DFT-PBEsol predicts that Sr2CuGe (space group Amm2) has an intrinsic resistivity at 300 K of 46 μΩ·cm.
DFT-r2SCAN predicts that InAgPdPt (space group Pmmm) has an intrinsic resistivity at 300 K of 9 μΩ·cm.
DFT-r2SCAN gives CuCaSi₃ (space group I4mm) an intrinsic resistivity at 300 K of 15 μΩ·cm.
DFT-PBEsol predicts that WNb5C6 (space group P-6m2) has an intrinsic resistivity at 300 K of 59 μΩ·cm.
DFT-PBEsol gives Al₃CuNiIr (space group P4mm) an intrinsic resistivity at 300 K of 11 μΩ·cm.
DFT-r2SCAN gives InTaTiC (space group P6̄m2) an intrinsic resistivity at 300 K of 27 μΩ·cm.
DFT-r2SCAN gives ReRh3 (space group P63/mmc) an intrinsic resistivity at 300 K of 34 μΩ·cm.
DFT-PBEsol predicts that ZnAgPd₂ (space group P4/mmm) (on the lattice of Au2AgZn) has an intrinsic resistivity at 300 K of 4 μΩ·cm.
DFT-r2SCAN gives NbTa₂Sb (space group Ama2) an intrinsic resistivity at 300 K of 65 μΩ·cm.
DFT-PBEsol gives AgPdCaSi₂ (space group I4̄m2) an intrinsic resistivity at 300 K of 15 μΩ·cm.
Experiment gives unstrained Pd (fcc, Fm-3m) a resistivity of 10.8 μΩ cm (273 K). DFT-PBEsol predicts that Pd (+0.8% biaxial strain in the (110) plane) has an intrinsic resistivity at 300 K of 8 μΩ·cm.
DFT-r2SCAN gives Mo₃Ta (space group Fm3̄m) an intrinsic resistivity at 300 K of 6 μΩ·cm.
DFT-PBEsol gives InY₂N (space group R3̄m) an intrinsic resistivity at 300 K of 34 μΩ·cm.
DFT-r2SCAN predicts that Ge₃C (space group P3m1) has an intrinsic resistivity at 300 K of 55 μΩ·cm.
DFT-r2SCAN predicts that Ru₇Mo (space group P6̄m2) has an intrinsic resistivity at 300 K of 13 μΩ·cm.
DFT-PBEsol predicts that RhNiBaGe₂ (space group I4̄m2) has an intrinsic resistivity at 300 K of 43 μΩ·cm.
DFT-r2SCAN predicts that V₄B₂SnGe (space group P6̄m2) has an intrinsic resistivity at 300 K of 32 μΩ·cm.
DFT-r2SCAN gives Pt₂V (space group Cmcm) an intrinsic resistivity at 300 K of 44 μΩ·cm.
DFT-r2SCAN gives Al₇MgBa₂ (space group P4̄m2) an intrinsic resistivity at 300 K of 24 μΩ·cm.
DFT-PBEsol gives TiZr2Si2 (space group P4/mbm) an intrinsic resistivity at 300 K of 44 μΩ·cm.
DFT-r2SCAN gives Ti4C2GeZn (space group P-6m2) (on the lattice of Ti4C2GeSn) an intrinsic resistivity at 300 K of 30 μΩ·cm.
DFT-r2SCAN gives MoTiGe₄ (space group Cmmm) an intrinsic resistivity at 300 K of 19 μΩ·cm.
DFT-r2SCAN predicts that Co₂MoTa (space group Pmmm) has an intrinsic resistivity at 300 K of 17 μΩ·cm.
DFT-PBEsol gives BaAgSn (space group P4/nmm) an intrinsic resistivity at 300 K of 67 μΩ·cm.